{"formula": "2nd TS of Ge-Si scission in SiGe wet etching (etchant HF, water solvent, cluster model Ge(SiH3)(OH)2-SiH3)", "case": "2 further explicit waters, etchant at 1 mol/L, direct path with no adduct; at this point: 2 H transfers", "xc": "ωB97M-V/SMD//B3LYP-D4", "IAO atomic charge at the Ge centre [e]": 1.37, "partial charge on the leaving silicon from intrinsic atomic orbital analysis [e]": -0.16}